Simulation summary

compound  symmetry  case  theory  remark  result
S at a subsurface interstitial site of Ti(0001)  -  1.9 S nm⁻², minimum-energy site for 2.15 Å ≤ depth ≤ 4.3 Å  BEEF-vdW on rescaled rev-vdW-DF2 geometries  the same calculation in rev-vdW-DF2 missed its lab check on pure metals; magnetic, but relaxed without spin  absorption energy (S referenced to gas-phase H₂S − H₂, negative = exothermic) -1.97 eV; relative energy (on-surface sulfur taken as zero) 1.35 eV
reaction Ir(EtCp)(cod)* → Ir(cyclo[CCH2CH2CHCHCH2CH2CH])(EtCp)* + H* on Ir(211) precovered with 7.7 CO per nm²  -  1.82 nm² cell, cod: 1,5-cyclooctadiene  harmonic transition-state theory on rev-vdW-DF2  this method missed its lab check on clean surfaces' barriers; the barrier may be too high, as the path starts above the reactants' lowest state; may be too fast, as any rise to the separated fragments isn't counted  log₁₀ of the forward rate constant k_f (s⁻¹) at 200 °C -5.6; log₁₀ of the forward rate constant k_f (s⁻¹) at 300 °C -2.4; log₁₀ of the forward rate constant k_f (s⁻¹) at 400 °C -0.2
cubic yttria  Ia3̄, cubic  substitutional Ca impurity at the Y site complexed with interstitial H (Ca_Y–Hᵢ), charge -1, spin 1/2, on the Y site with 6 O at a mean 2.28 Å, about C1 symmetry, nucleus: O with 1 H at 2.09 Å, 3 Y at 2.24 to 2.32 Å and 1 Ca at 2.38 Å, 2.09 Å from the atom with the most spin  DD-PBE0 on HSE06 geometries  this charge is never the stable one  a_iso(¹⁷O) -48.9 MHz; uniaxial hyperfine constant b of the oxygen-17 nucleus (A∥ = a + 2b) -33.2 MHz; ¹⁷O quadrupole coupling constant -3.19 MHz; Voronoi atomic spin population ρ 0.202 electrons
C interstitial near the interface of SiO₂ on both c-plane faces of 4H-SiC (model no. 3)  -  d = 5.4 Å into 4H-SiC, interface 2, 4H-SiC (0001̄) (C face)/SiO₂, q = +2: bonded to 1 C + 2 Si, q = -2: bonded to 4 Si  r²SCAN  one site in one model; the defect moves or rebonds away from this site; its depth differs with its charge; the same calculation in HSE06 missed its lab check  Fermi level above the 4H-SiC VBM at which charge states -1 and -2 have equal formation energy 2.60 eV
six-coordinated surface site of ScF₃(100)  -  reaction Sc(Me2amd)* + 2 F* → Sc vacancy + ScF2(Me2amd)(g) (Me2amd = N,N'-dimethylacetamidinate) at a top Sc atom (originally bonded to 6 F), 1.62 nm² surface cell  HSE06-D3(BJ)//r2SCAN+rVV10  not checked against measurements; includes a rearrangement of the surface; the vacancy's form may be peculiar to r2SCAN+rVV10  desorption energy of the etching product 5.15 eV
hydroxylated monoclinic HfO₂ (1̄11) with terminal and bridging OH densities of 2.3 and 2.3 nm⁻² respectively  -  reaction O-H* + SnI4 → O-SnI3* + HI (first ligand exchange), 1.31 nm² supercell  rev-vdW-DF2//r2SCAN+rVV10  r2SCAN+rVV10 missed its lab check on barriers  barrier height above an intermediate 0.88 eV; relative energy of the TS (separated reactants = 0) -0.62 eV; reverse reaction barrier, measured from an intermediate 0.81 eV; overall activation energy (maximum energy increase from any state to any later state, including desorption) 1.41 eV
3C-SiC  F-43m  Sb on Si's site next to a vacancy of Si, in the lowest form on its migration path  r²SCAN  not checked against measurements  relaxation volume in charge state 0 -0.9 Å3
monoclinic zirconium dioxide  P2₁/c, monoclinic  substitutional C impurity at the O site complexed with a substitutional F impurity at the O site (CO–FO), charge 0, spin 1/2, on the O site with 4 Zr at a mean 2.21 Å and the O site with 3 Zr at a mean 2.09 Å, about C1 symmetry, nucleus: Zr with 5 O at 2.09 to 2.17 Å, 1 F at 2.22 Å and 1 C at 2.24 Å, 2.24 Å from the atom with the most spin  DD-PBE0 on HSE06 geometries  this charge is never the stable one; the isotropic part is numerically unsure by about 3 MHz; the isotropic part lacks core polarization  ⁹¹Zr Fermi contact term A_iso -54.8 MHz
cyclo[C(CH₂O)CHCHCHCH](ads) on Rh(100)  -  -  optB88-vdW//rev-vdW-DF2  the same calculation in rev-vdW-DF2 missed its lab check  ΔE_form with H₂O, CH₄ and H₂ gases as the energy reference 4.37 eV
α-quartz silicon dioxide  P3₂21, trigonal  substitutional Mg impurity at the Si site complexed with interstitial Na (Mg_Si–Naᵢ), charge 0, spin 1/2, about C1 symmetry, nucleus: O with 2 Si at 1.62 Å, 4.82 Å from the atom with the most spin  r2SCAN on HSE06 geometries  -  ¹⁷O quadrupole coupling constant -5.03 MHz; Voronoi atomic spin population ρ 0.017 electrons
Ta  Im-3m  interstitial Br, under 1 bar of Br2, if no compound forms  PBEsol on rescaled r2SCAN geometries  not checked against measurements  common logarithm of the equilibrium Br-to-host atom ratio in solid solution at 100 °C -57.0; common logarithm of the equilibrium Br-to-host atom ratio in solid solution at 400 °C -33.7; common logarithm of the equilibrium Br-to-host atom ratio in solid solution at 800 °C -22.8
interstitial H near the interface of SiO2 on Si(111)  -  0.8 Å into the amorphous SiO2 from interface 2, bonded to 1 O at charge +1, bonded to 1 Si at charge -1  HSE06  one site in one model; its rebonding leaves an atom further out short of a bond; this method missed its lab check  Fermi contact coupling of 29Si at the atom carrying the most spin, charge state 0 -231.4 MHz
reaction MoO2(acac)2* → MoO2(acac)* + acac* on Mo(110) precovered with 4.6 H per nm²  -  1.75 nm² cell, acac: acetylacetonate  harmonic transition-state theory on optB88-vdW//rev-vdW-DF2  the same calculation in rev-vdW-DF2 missed its lab check on clean surfaces' barriers; the barrier may be too high, as the path starts above the reactants' lowest state; only an estimate, as no saddle converged; may be too fast, as any rise to the separated fragments isn't counted; further bonds break past the saddle  log₁₀ of the reaction probability per gas-surface collision at 300 °C, without blocking by the layer 0.0
glassy In₂O₃  -  O atom (bonded to 3 In; 3.36 Å from the defect) at interstitial H (charge -1; as H on metal; nearest metals In at 1.9 Å, In at 2.0 Å, In at 2.8 Å, In at 3.3 Å and In at 3.6 Å)  r²SCAN  such values missed their lab check; a learned potential made the glass; usually not the lowest form at this charge  C_Q (e²qQ/h) of ¹⁷O 5.81 MHz; EFG asymmetry parameter η 0.43
amorphous Ga-Zn oxide (Ga:Zn = 1:1)  -  Ga atom (bonded to 4 O at 1.79 to 1.88 Å), defect-free, quenched sample 6  HSE06 on r2SCAN geometries  such values missed their lab check; a learned potential made the glass  NQCC C_Q for Ga-71 -20.6 MHz
trinickel silicide (Ni₃Si)  Pm3̄m, cubic  vacancy-assisted Bi migration, starting from Bi_Ni + V_Ni, lowest-energy pair with Bi moved to the Si site  r²SCAN  this method missed its lab check; an upper bound  extrinsic diffusion activation energy (fixed vacancy concentration) 0.58 eV